Simulation summary

| formula | space group | experiment | method | remark | result |
|---|---|---|---|---|---|
| CrPt₅ | P4/mmm | - | PBEsol | - | C13 217.8 GPa; C33 402.0 GPa; C44 90.82 GPa; largest local magnetic moment (spin contribution) 0.410 Bohr magnetons; magnetocrystalline anisotropy energy (positive for an easy axis) -0.006 meV/atom; magneto-crystalline anisotropy energy (MAE) per volume (positive values favour an easy axis) -0.068 MJ/m³ |
| AgGa4AlSe8 | P-42m | - | r2SCAN | - | C13 25.44 GPa; C33 51.48 GPa; C44 19.25 GPa; VRH Poisson's ratio 0.282; isotropic aggregate VP 3.670 km/s; vt (polycrystal) 2.023 km/s |
| Co₈Pt | I4/mmm | - | r2SCAN | - | C13 166.2 GPa; C33 286.2 GPa; C44 147.7 GPa; largest local magnetic moment (spin contribution) 1.981 Bohr magnetons; VRH Poisson's ratio 0.284; isotropic aggregate VP 5.600 km/s |
| CdMg₂ZnS₄ | P3m1 | - | AM05 | - | C13 42.45 GPa; C33 100.9 GPa; C44 17.63 GPa; VRH Poisson's ratio 0.349; isotropic aggregate VP 5.160 km/s; vt (polycrystal) 2.485 km/s |
| RhCo5 | P-62m | - | PBEsol | - | C13 136.9 GPa; C33 445.3 GPa; C44 106.3 GPa; largest local magnetic moment (spin contribution) 1.748 Bohr magnetons; VRH Poisson's ratio 0.296; isotropic aggregate VP 6.273 km/s |
| D022 trinickel aluminide | - | Ni3Al (L1_2, Pm-3m): Poisson's ratio = 0.3 | HISS | doubtful: it relaxed to a cell whose proportions differ from the given one's by over 8% | C13 195.5 GPa; C33 215.6 GPa; C44 144.2 GPa; VRH Poisson's ratio 0.355; isotropic aggregate VP 6.091 km/s; vt (polycrystal) 2.884 km/s |
| CrIrGa | P3m1 | - | r2SCAN | - | C13 93.13 GPa; C33 328.1 GPa; C44 60.95 GPa; largest local magnetic moment (spin contribution) 3.291 Bohr magnetons; VRH Poisson's ratio 0.354; isotropic aggregate VP 4.611 km/s |
| KInSe₂ | R3̄m | - | PBEsol | - | C13 22.54 GPa; C33 64.26 GPa; C44 21.07 GPa; VRH Poisson's ratio 0.275; isotropic aggregate VP 3.736 km/s; vt (polycrystal) 2.081 km/s |
| La₂Se₂HF | P6̄m2 | - | BLYP | - | C13 32.62 GPa; C33 104.2 GPa; C44 37.38 GPa; VRH Poisson's ratio 0.255; isotropic aggregate VP 4.510 km/s; vt (polycrystal) 2.587 km/s |
| CoAu₅ | P4/mmm | - | PBEsol | - | C13 165.4 GPa; C33 193.5 GPa; C44 42.05 GPa; largest local magnetic moment (spin contribution) 1.785 Bohr magnetons; magnetocrystalline anisotropy energy (positive for an easy axis) 0.039 meV/atom; magneto-crystalline anisotropy energy (MAE) per volume (positive values favour an easy axis) 0.396 MJ/m³ |
| Hf3Pt2NiSi3 | P3m1 | - | r2SCAN | - | C13 111.2 GPa; C33 296.4 GPa; C44 75.77 GPa; VRH Poisson's ratio 0.300; isotropic aggregate VP 4.987 km/s; vt (polycrystal) 2.664 km/s |
| MgRhCo₂C | P4/mmm | - | PBEsol | - | C13 110.7 GPa; C33 459.3 GPa; C44 93.00 GPa; largest local magnetic moment (spin contribution) 0.509 Bohr magnetons; VRH Poisson's ratio 0.272; isotropic aggregate VP 7.025 km/s |
| K₂InBiI₆ | R3 | - | r2SCAN | - | C13 10.54 GPa; C33 14.24 GPa; C44 6.85 GPa; VRH Poisson's ratio 0.351; isotropic aggregate VP 2.123 km/s; vt (polycrystal) 1.018 km/s |
| AlInN₂ | P3m1 | - | PBEsol | - | C13 96.18 GPa; C33 333.0 GPa; C44 62.36 GPa; VRH Poisson's ratio 0.297; Vickers hardness (empirical model) 11.48 GPa; isotropic aggregate VP 6.945 km/s |
| MgS | R3m | - | r2SCAN | - | C13 41.10 GPa; C33 93.38 GPa; C44 19.32 GPa; VRH Poisson's ratio 0.342; isotropic aggregate VP 6.530 km/s; vt (polycrystal) 3.197 km/s |
| Ca2FeO3Br | P4/nmm | - | r2SCAN+D3(BJ) | not the ground state | C13 23.97 GPa; C33 45.78 GPa; C44 29.55 GPa; largest local magnetic moment (spin contribution) 3.751 Bohr magnetons; VRH Poisson's ratio 0.218 |